We ran r2SCAN on a GdKS2(11-20) slab (R-3m) (4.0 Å film) and found that its net magnetic moment is 1.8 μB/atom.
When InNi2Co2Sb (P-6m2) is calculated with PBEsol (remark: not the ground state), the net magnetic moment is 0.4 μB/atom.
We ran HSE06 on an Ag4CoSc5(110) slab (P4/mmm) (9.2 Å film) and found that its net magnetic moment is 0.0 μB/atom.
We ran r2SCAN on a CoFe2B2(101) slab (P4/mbm) (3.8 Å film) and found that its net magnetic moment is 1.4 μB/atom.
When a Zn3Pd2Ti(110) slab (P4mm) (4.5 Å film) is calculated with r2SCAN, the net magnetic moment is 0.2 μB/atom.
When PdCoTi2 (P4/mmm) is calculated with LDA, the net magnetic moment is 0.0 μB/atom.
We ran PBEsol on the (110) surface of MoFe4 (I4/m) (4.5 Å film) and found that its net magnetic moment is 1.9 μB/atom.
We ran r2SCAN on a CuPtFe(110) slab (Imm2) (8.6 Å film) and found that its net magnetic moment is 1.2 μB/atom.
When the (101) surface of RhNi4 (I4/m) (9.0 Å film) is calculated with r2SCAN, the net magnetic moment is 0.9 μB/atom.
We ran PBEsol on CuPt6Co5 (Cmmm) and found that its net magnetic moment is 1.0 μB/atom.
We ran r2SCAN on TbNaSe2 (R-3m) and found that its net magnetic moment is 1.5 μB/atom.
When Y6FeSn2 (P-62m) is calculated with PBEsol, the net magnetic moment is 0.0 μB/atom.
We ran HSE06 on the (100) surface of Mg3MnO4 (I4/mmm) (8.5 Å film) (remark: not the ground state) and found that its net magnetic moment is 0.6 μB/atom.
When a SnVO4(110) slab (I4_1md) (13.9 Å film) is calculated with r2SCAN, the net magnetic moment is 0.2 μB/atom.
When CoIrTi6 (I4/mmm) is calculated with PBEsol, the net magnetic moment is 0.1 μB/atom.
We ran HSE06 on a Co5Ge3(10-11) slab (P6_3/mcm) (9.3 Å film) and found that its net magnetic moment is 0.9 μB/atom.